Computed values

A15 AuTi3 / LDA / density of states N(E) averaged over approximately EF ± 0.4 eV: 1.161 states/eV per atom
ZrVN2 [P-3m1], under -4.5% of biaxial strain in the (0001) plane (on the ordered crystal's own axes) / r²SCAN+SOC / density of states N(E) averaged over approximately EF ± 0.4 eV: 0.521 states/eV per atom
orthorhombic Al2GaNAs2 [Imm2, #44] / SCAN / density of states N(E) averaged over approximately EF ± 0.4 eV: 0.025 states/eV per atom
Al2PAs [R-3m], neutral P-on-Al antisite, 52-atom cell / LDA / density of states N(E) averaged over approximately EF ± 0.4 eV: 0.326 states/eV per atom
NbWS4 [R3m] / vdW-DF / density of states N(E) averaged over approximately EF ± 0.4 eV: 0.362 states/eV per atom
tetragonal ZrTiCN [P4/mmm, #123], molybdenum atom occupying a titanium lattice site (Mo_Ti), 1 in every 8 substituted / PBEsol / density of states N(E) averaged over approximately EF ± 0.4 eV: 0.336 states/eV per atom
monoclinic ordered Ga0.25Al0.75As [P2/m, #10], lead atom occupying an aluminum lattice site (Pb_Al) (site 3 of 3), 1 in every 12 substituted / PBE / density of states N(E) averaged over approximately EF ± 0.4 eV: 0.361 states/eV per atom
VNbS4 [P-6m2], Ti substituting for V, 1 in 4 / vdW-DF-C09 / density of states N(E) averaged over approximately EF ± 0.4 eV: 0.590 states/eV per atom / electron spin polarization in an energy window around EF: 5.87 % / net spin magnetisation per cell: 2.976 μB / largest local magnetic moment (spin contribution): 0.861 μB